HfSn₂S₃Se₃ (P3m1, no. 156) | LAK | electron band mass 0.48 mₑ
HgPCl (Cm, no. 8), on the lattice of HgPBr | PBE+D3(BJ) | avg. NN distance r_NN 2.269 Å | average Cl-site bond length (first coordination sphere) 2.130 Å
TiCo₆Ge₃Si₃ (P3m1, no. 156) | DFT (PBE) | unit-cell edge length a 4.952 Å | lattice constant c 7.574 Å | volumetric mass density 7.264 g cm⁻³ | avg. NN distance r_NN 2.392 Å | minimum distance from Si to its nearest neighbors 2.353 Å | longest center-to-vertex distance in the Si coordination polyhedron 2.549 Å
Cu2FeSn (Amm2), at 4 GPa | SevenNet-0 (machine-learned potential) | V/N 13.7 Å³/atom
KOs₂S₆ (Fd3̄m, no. 227) | PET-OMat-S (machine-learned potential) | incompressibility 53 GPa
NaAuBr2 (R-3m) | HSE06@PBE | calculated smallest direct gap 2.005 eV
Ge₃C (C2/m, no. 12) | DFT (PBE) | V/N 17.4 Å³/atom
MoPtSe4 (Cmmm) | WC | density of states within about 0.2 eV of the Fermi energy 0.832 states/eV per atom | spin polarization near E_F -4.29 % | largest on-site spin moment 0.503 Bohr magnetons
YTe₂I₂, free-standing 2D crystal | DFT (PBEsol) | harmonic average of the effective mass of holes over crystal directions 2.588 mₑ
CaAgCoF6 (P-31c) | DFT (r2SCAN) | largest on-site spin moment 3.150 Bohr magnetons
wurtzite BeTe (P6₃mc, no. 186) | HSE06@PBE | calculated E_g 2.83 eV [measured: BeTe (zinc blende, F-43m): band gap = 2.8 eV (300 K, indirect, optical reflection)]
CaAl₂C₂ (P2/m, no. 10) | MACE-MPA-0 (machine-learned potential) | incompressibility 104 GPa
Mg₃NF₃ (Pm3̄m, no. 221) | HSE06@PBE | calculated smallest direct gap 5.204 eV
Hf₂CN (R3̄m, no. 166), -0.75% uniaxial strain along [0001] | DFT (PBEsol) | unit-cell edge length a 3.228 Å | lattice constant c 31.24 Å | volumetric mass density 13.53 g cm⁻³ | avg. NN distance r_NN 2.252 Å | minimum distance from N to its nearest neighbors 2.245 Å | longest center-to-vertex distance in the N coordination polyhedron 2.307 Å
NaLiGa₂Se₄ (C222₁, no. 20) | BLYP (remark: doubtful: it includes the strain energy of another functional's geometry) | heat of formation -0.89 eV/atom
Al₂B₄N₅Sb (Cm, no. 8) | r2SCAN+rVV10 | calculated E_g 0.00 eV